First-principles data

crystal; space group; functional; result; experiment
tetragonal Rb2AgAuCl6; No. 139; DFT-HSE06; "computed direct band gap 0.98 eV; computed SOC-corrected band gap 0.88 eV; computed minimum vertical band gap in the presence of SOC 1.03 eV"; -
pyrite-type CoPS; -; DFT-r2SCAN; "energy above the ground-state hull 16 meV/atom; cohesive energy Ec 4.28 eV per atom; density ρ 5.13 g/cm3"; CoPS (pyrite-type derivative, tetragonal): density = 5.08 g/cm³ (298 K, X-ray density)
monoclinic Bi2S3; No. 12; r2SCAN shifted to the HSE06 gap+SOC; "computed blueshift of the absorption onset from the bandgap 0.11 eV; threshold energy for direct absorption of 10 per micrometer 1.79 eV; α_direct at λ = 589 nm 20 per μm; theoretical maximum power conversion efficiency of a 0.5 μm thick solar cell from direct absorption 29.8 %"; -
rhombohedral Pu2PCl2; No. 166; r2SCAN+rVV10; enthalpy of formation -2.0 eV per atom; -
tetragonal YSe2; No. 129; DFT-r2SCAN; "absorption cross section per unit volume of a small sphere in water from 400 to 700 nm 23 μm²/μm³; absorption cross section per unit volume of a small sphere in water from 700 to 1350 nm 4.6 μm²/μm³"; -
orthorhombic PdRhTe3; No. 36; DFT-r2SCAN; "palladium 4d density of states at the Fermi energy per eV per palladium atom 0.58; rhodium 4d density of states at the Fermi energy per eV per rhodium atom 0.73; tellurium 5s density of states at the Fermi energy per eV per tellurium atom 0.079; tellurium 5p density of states at the Fermi energy per eV per tellurium atom 0.50"; -
Rh2ZrGa; Fm-3m; DFT-r2SCAN; "reflection dip wavelength λ_dip 530 nm; dip reflectivity R_dip 35 %"; -
orthorhombic CuHfSnS3; No. 51; r2SCAN+rVV10; "L* 62; a* coordinate in CIELAB color space 4; CIELAB yellow-blue coordinate b* -9; CIELAB chroma 10"; -
tetragonal SrN2; No. 136; r2SCAN shifted to the HSE06 gap; "computed blueshift of the absorption onset from the bandgap 0.18 eV; threshold energy for direct absorption of 10 per micrometer 1.57 eV; α_direct at λ = 589 nm 14 per μm; theoretical maximum power conversion efficiency of a 0.5 μm thick solar cell from direct absorption 27.2 %"; -
triclinic C6H8O4; No. 1; r2SCAN+rVV10; "⟨V_Bader⟩(C) 8.2 Å3; ⟨V_Bader⟩(H) 4.9 Å3; ⟨V_Bader⟩(O) 16.0 Å3"; -
BaLaAl; Cmcm; DFT-r2SCAN; "occupation n_5p per Ba atom 6.0; occupied Ba 5p band center relative to the Fermi level -14.64 eV; occupation n_5d per La atom 2.3; occupied La 5d band center relative to the Fermi level -1.12 eV; occupation n_4f per La atom 0.1; occupied La 4f band center relative to the Fermi level -0.84 eV"; -
hexagonal AgTe2; No. 194; r2SCAN+rVV10; "⟨V_Bader⟩(Ag) 20.2 Å3; ⟨V_Bader⟩(Te) 35.8 Å3"; -